Computed values

* α-cristobalite SiO2(101) with 4.9 single silanols per nm², O atom (in C6H15O3Si; bonded to C and Si; accepting an H bond from O; one of 3 alike) of the adsorbed product of the step O-H* + Si(OEt)4 → O-Si(OEt)3* + EtOH, coverage 0.61 per nm²: r2SCAN+rVV10 (remark: the product may have lower forms) oxygen–carbon bond length 1.45 Å, oxygen–silicon bond length 1.63 Å, length of the hydrogen bond accepted from oxygen, measured between H and the acceptor 1.81 Å, height relative to the topmost heavy atom of the surface before adsorption 1.4 Å
* β-Si3N4 (space group P63/m), C on N's site next to interstitial O, charge +2, C1 symmetry: PBEsol at r2SCAN's lattice O-C bond distance at the defect site 1.379 Å